First-principles data

Crystal & Symmetry & Functional & Formation energy [eV/atom] \\
\hline
RhTi3Hf2 & R-3m & OFR2 & -0.34 \\
NaAcPH & P4/nmm & PBEsol & -0.80 \\